DFT results

With PBEsol on HSE06 geometries, we obtain for the S–vacancy pair (S_C–V_C) in diamond (C) (charge -1, spin 1/2, about D3d symmetry, nucleus: C with 4 C at 1.52 to 1.55 Å, 2.67 Å from the atom with the most spin, mean of 12 alike) an isotropic ¹³C hyperfine coupling a of -3.01 MHz, an axial ¹³C hyperfine coupling b (A∥ = a + 2b) of 0.36 MHz and a net spin on the atom (in its Voronoi cell) of 0.001 electrons.

Calculations on a Ti–N defect pair (Ti_Si–N_i) in 4H-SiC (4H polytype, charge +2, spin 1/2, on the quasi-cubic site of Si, about Cs symmetry, nucleus: C with 4 Si at 1.84 to 1.89 Å, 3.76 Å from the atom with the most spin, mean of 2 alike) with HSE06 hybrid DFT yield an isotropic ¹³C hyperfine coupling a of 9.52 MHz, an axial ¹³C hyperfine coupling b (A∥ = a + 2b) of 2.33 MHz, a net spin on the atom (in its Voronoi cell) of 0.020 electrons, a net s spin on the atom (in its PAW sphere) of 0.002 electrons and a net p spin on the atom (in its PAW sphere) of 0.011 electrons.